First-principles data

TiW2Ga3 (space group Cmmm) was studied in MS-PBEl, where its calculated band-gap energy equals 0.00 eV.

Within B3LYP, C2H7N3O2 (space group P-1) (under biaxial strain of +1.2% in the (010) plane) is found to have a calculated band-gap energy of 5.51 eV.

Within optB88-vdW, W2Mo2P5As3 (space group Cm) (at 1.5 GPa) is found to have a calculated band-gap energy of 0.00 eV.

C5H7N11O6 (space group P-1) (at p = 4 GPa) was studied in PBEsol+D3, where its calculated band-gap energy equals 1.56 eV.

BePb3Te3S (space group R3m) (fixed BeHg3Te3S cell) was studied in HSE, where its calculated band-gap energy equals 0.00 eV.

Nb3SnC (space group Cmcm) (under biaxial strain of +1% in the (100) plane) was studied in GGA-PBEsol, where its calculated band-gap energy equals 0.00 eV.

CoRhAl6 (space group R3m) was studied in r²SCAN, where its calculated band-gap energy equals 0.00 eV.

ordered MgGe0.5Si0.5O3 (space group Cc) (under uniaxial strain of +2.4% in the [001] direction, other dimensions fixed) was studied in DFT-LDA, where its calculated band-gap energy equals 3.25 eV.

Within DD-RSH-CAM, 27H-SiC (space group P3m1) (-0.5% uniaxial strain along [11-20]) is found to have a calculated band-gap energy of 3.00 eV. In experiments on unstrained SiC (6H, P63mc), the band gap is 3.02 eV (298 K).

Within DFT-LDA, Ba2RuCdN (space group P4/mmm) (fixed Ba2RuZnN cell) is found to have a calculated band-gap energy of 0.00 eV.

Within HSE, Li3NbS2Se2 (space group Cmm2) (under biaxial strain of -1.6% in the (100) plane) is found to have a calculated band-gap energy of 3.44 eV.

Within HSE, CuBr (space group P63mc) (at 3 GPa) is found to have a calculated band-gap energy of 2.24 eV. In the lab, CuBr (cubic, F-43m) at ambient pressure shows a band gap of 2.94 eV (300 K, direct).

Sr2LaTaO6 (space group R-3) (on the lattice of Ba2LaTaO6) was studied in HSE, where its calculated band-gap energy equals 5.12 eV.

Within HSE, Cu6SnMoS8 (space group F-43m) (shear strain of +1.8% between the [110] and [001] directions) is found to have a calculated band-gap energy of 1.74 eV.

Within mBEEF, Na5CuN2 (space group I4/mmm) (uniaxial [001] strain of -0.5%) is found to have a calculated band-gap energy of 0.00 eV.

Within SCAN, AgAlGeO4 (space group I-4) (I-4 ordering, 100% unlike pairs) is found to have a calculated band-gap energy of 2.10 eV.